Formula  Space group  Method  Computed direct band gap [eV]
InGaAl2N4  I-4  DD-r2SCANH  3.804